{"formula": "CoRuSi2", "sg": "P4mm", "xc": "DFT (PBEsol)", "D_calc [g/cm³]": 7.468, "average nearest-neighbor distance ⟨dNN⟩ [Å]": 2.319, "cell length a [Å]": 3.051, "c [Å]": 5.165, "average nearest-neighbor distance at the 6-coordinate Ru site [Å]": 2.459}
{"formula": "B2 CoGa", "sg": "Pm-3m", "case": "-1.5% biaxial strain in the (001) plane", "xc": "PET-MAD-S 1.6 (machine-learned potential)", "min. optical phonon freq. at Γ (imag. as negative) [cm^-1]": 248.0}
{"formula": "TiNbCo4", "sg": "F-43m", "xc": "revPBE", "remark": "doubtful: the cell isn't fully relaxed", "magnetization M [Bohr magnetons per atom]": 0.28}
{"formula": "scheelite-type YVO4", "xc": "DFT (PBEsol)", "hole effective mass (harmonic mean over directions) [m_0]": 2.088}
{"formula": "TiO2", "sg": "P6222", "xc": "r2SCAN meta-GGA", "remark": "doubtful", "hole effective mass (harmonic mean over directions) [m_0]": 1.735, "measured": "TiO2 (anatase, I41/amd): hole mass 0.8 m_e"}
{"formula": "TaMo7", "sg": "C2/m", "case": "at p = 8 GPa", "xc": "DFT-LDA", "D(E) averaged from about 0.2 eV below to about 0.2 eV above EF [states/eV per atom]": 0.548}
{"formula": "HFeS2", "sg": "Cmcm", "case": "at p = 6 GPa", "xc": "DFT (PBE)", "remark": "doubtful", "D(E) averaged from about 0.2 eV below to about 0.2 eV above EF [states/eV per atom]": 0.774}
{"formula": "MgMnSe2", "sg": "P-4m2", "xc": "DFT (PBE)", "heat of formation [eV per atom]": -0.85}
{"formula": "IrCoSi4", "sg": "R-3m", "xc": "DFT (PBEsol)", "D_calc [g/cm³]": 7.268, "average nearest-neighbor distance ⟨dNN⟩ [Å]": 2.312, "cell length a [Å]": 3.845, "c [Å]": 19.46, "average nearest-neighbor distance at the 8-coordinate Ir site [Å]": 2.449}
{"formula": "ZnSiPAs", "sg": "R3m", "xc": "r2SCAN meta-GGA", "D(EF) [states/eV per atom]": 0.208, "⟨vF⟩ [10⁵ m/s]": 4.415}
{"formula": "Mn3Ge", "sg": "P63/mmc", "xc": "DFT-LDA", "magnetization M [Bohr magnetons per atom]": 1.05, "measured": "Mn3Ge (D0_22, I4/mmm): saturation moment per atom 0.23 μB (298 K, composition Mn3.4Ge)"}
{"formula": "CoNi2O3", "sg": "P-3m1", "xc": "DFT (PBE)", "magnetization M [Bohr magnetons per atom]": 1.10}
{"formula": "Hf2Nb2Mo2C5", "sg": "Cm", "case": "(001)-plane biaxial strain: +1.6%", "xc": "rSCAN", "D(E) averaged from about 0.4 eV below to about 0.4 eV above EF [states/eV per atom]": 0.342}
{"formula": "Sn3GeO8", "sg": "Pmm2", "xc": "DFT (PBE)", "atomic volume [Å³/atom]": 11.9}
{"formula": "SnWO5", "sg": "I4mm", "case": "at p = 12 GPa", "xc": "DFT-LDA", "remark": "doubtful", "hole effective mass (harmonic mean over directions) [m_0]": 1.453}
{"formula": "HfN", "sg": "Fm-3m", "case": "with the lattice vectors of TiN", "xc": "MACE-MPA-0 (machine-learned potential)", "bulk modulus K [GPa]": 576, "measured": "unstrained HfN (rock salt, Fm-3m): bulk modulus 306 GPa (from single-crystal elastic constants)"}
{"formula": "LiCdF3", "sg": "Pm-3m", "xc": "DFT (PBE)", "G_VRH [GPa]": 15.59, "Hill-averaged Young's modulus [GPa]": 42.89, "single-crystal elastic constant C11 [GPa]": 113.8, "single-crystal elastic constant C12 [GPa]": 29.11, "single-crystal elastic constant C44 [GPa]": 6.77}
{"formula": "wurtzite ZnS", "sg": "P63mc", "case": "-3% strain along the [11-20] axis, no transverse cell relaxation", "xc": "DFT-LDA", "E_strain [meV atom⁻¹]": 7.135, "axial stress under uniaxial loading (tensile positive) [GPa]": -4.089}
{"formula": "GeSiO4", "sg": "I-4", "case": "+2% uniaxial strain along [001]", "xc": "DFT (PBEsol)", "E_strain [meV atom⁻¹]": 0.870, "axial stress under uniaxial loading (tensile positive) [GPa]": 0.992}
{"formula": "In2Ga8As5Sb5", "sg": "Cm", "xc": "PET-OMat-S (machine-learned potential)", "bulk modulus K [GPa]": 48}
{"formula": "Heusler-type Mn3Si", "xc": "DFT (PBE)", "remark": "doubtful", "D(E) averaged from about 0.2 eV below to about 0.2 eV above EF [states/eV per atom]": 0.864, "⟨vF⟩ [10⁵ m/s]": 1.862, "spin polarization around the Fermi energy [%]": 78.96, "largest local magnetic moment (spin contribution) [Bohr magnetons]": 2.232, "measured": "ordered moment 1.72 μB (DO3, for Mn, B site)"}
{"formula": "TaWTe4", "case": "two-dimensional crystal, biaxial strain ε∥ = -1.5%", "xc": "DFT (PBE)", "average nearest-neighbor distance ⟨dNN⟩ [Å]": 2.753, "thickness t measured between outermost atomic centres [Å]": 3.870, "min. Ta–1NN distance [Å]": 2.789, "longest Ta bond length in the first coordination shell [Å]": 2.817}
{"formula": "Ag6PbO5", "sg": "I4mm", "case": "with the lattice vectors of Na6PbO5", "xc": "DFT (PBE)", "average nearest-neighbor distance ⟨dNN⟩ [Å]": 2.207, "mean first-shell distance at the Ag site [Å]": 2.521}
{"formula": "ReMoO6", "case": "two-dimensional crystal, with the lattice vectors of WMoO6", "xc": "DFT-LDA", "D(E) averaged from about 0.2 eV below to about 0.2 eV above EF [states/eV per atom]": 0.182}
{"formula": "CdZnSn2O6", "sg": "R3", "case": "(0001)-plane biaxial strain: -0.5%", "xc": "PBE0@PBE", "calculated Eg (direct) [eV]": 3.489}
{"formula": "Ag4AsF", "sg": "R-3m", "case": "at p = 2.5 GPa", "xc": "PBE+D3(BJ)", "atomic volume [Å³/atom]": 16.7}
{"formula": "SnGe4STe4", "sg": "R3m", "case": "+1.5% biaxial strain in the (11-20) plane, other dimensions held", "xc": "DFT (PBE)", "remark": "doubtful", "hole effective mass (harmonic mean over directions) [m_0]": 0.225}
{"formula": "InGa2AlO6", "sg": "R3", "xc": "MACE-MPA-0 (machine-learned potential)", "G_VRH [GPa]": 82.62, "Hill-averaged Young's modulus [GPa]": 215.9, "single-crystal elastic constant C11 [GPa]": 331.9, "single-crystal elastic constant C12 [GPa]": 152.4, "single-crystal elastic constant C13 [GPa]": 108.4, "single-crystal elastic constant C33 [GPa]": 285.4}
{"formula": "Bi2Te3", "case": "two-dimensional crystal", "xc": "revPBE+SOC", "calculated Eg (direct) [eV]": 0.540}
{"formula": "LuOCl", "sg": "P4/nmm", "xc": "DFT (PBE)", "atomic volume [Å³/atom]": 16.6}
{"formula": "Ag2MgGeS4", "sg": "Aem2", "xc": "HSE06 hybrid DFT", "remark": "doubtful: it includes the strain energy of another functional's geometry", "ΔE relative to the I-4 configuration [meV atom⁻¹]": 11.65}
{"formula": "RuRh", "sg": "C2/m", "xc": "DFT (PBE)", "atomic volume [Å³/atom]": 13.9}